Computed values

* Al(N(CH3)2)2* + TiI4* → Al(N(CH3)2)2I* + TiI3* on the Al-terminated γ-TiAl(110) surface: harmonic transition-state theory on RPBE//rev-vdW-DF2 (remark: may include the slab's own magnetism; the program warned about an electronic state; close to its periodic image, so may depend on the cell's size) log10 kb (s⁻¹ per site, unit coverages) at 300 °C 5.2